Computed values

Formula	Symmetry	Method	Result
CuFe2Ti3	P4/mmm	DFT-r2SCAN	minimum Ti–Fe interatomic distance 2.55 Å; minimum Ti–Cu interatomic distance 2.66 Å
CrF6Mo	R-3	r2SCAN+U	energy above the hull (EAH) 0.0 meV per atom; density 4.23 g cm⁻³
GeRb2Zn	Cmcm	DFT-r2SCAN	hole effective mass along the a axis 1.1 m₀; hole effective mass along c 1.2 m₀; hole effective mass along the b axis 3.5 m₀
B4Ru10Sc3V3	Amm2	DFT-r2SCAN	partial DOS of Sc 3d states at E_F per eV and Sc atom 0.38; partial DOS of V 3d states at E_F per eV and V atom 0.65; partial DOS of Ru 4d states at E_F per eV and Ru atom 0.71; partial DOS of B 2p states at E_F per eV and B atom 0.21
AlCo6Mn5	Cmmm	DFT-r2SCAN	minimum Mn–Co interatomic distance 2.44 Å; minimum Co–Al interatomic distance 2.48 Å
Cs2S6Sc2U	C2/m	r2SCAN+rVV10	energy above the hull (EAH) 0.0 meV per atom; crystal binding energy relative to isolated atoms 5.11 eV per atom; density 4.13 g cm⁻³; energy of formation including the spin-orbit interaction -1.980 eV per atom
AlB2Ni6	Immm	DFT-r2SCAN	lightness in the CIE L*a*b* color space 82; a* -2; b* 6; chroma in the CIE L*a*b* colour space 6
Co4Ge4In2Sr	I-42m	DFT-r2SCAN	minimum Co–Ge interatomic distance 2.29 Å; minimum Co–In interatomic distance 2.68 Å; minimum Sr–Ge interatomic distance 3.09 Å